DFT results

* intermetallic Co₂Pt (P3̄m1, No. 164): PBEsol+SOC net magnetization 1.2 μ_B/atom